DFT results

| formula | case | functional | remark | ¹⁷O quadrupolar coupling constant C_Q [MHz] | EFG tensor asymmetry |
|---|---|---|---|---|---|
| low-density a-InGaZnO4 model with ρ = 5.53 g·cm⁻³ | O atom (bonded to 1 In and 2 Ga at 1.92 to 2.12 Å), defect-free, quenched sample 6 | r2SCAN meta-GGA | such values missed their lab check; a learned potential made the glass | 6.49 | 0.43 |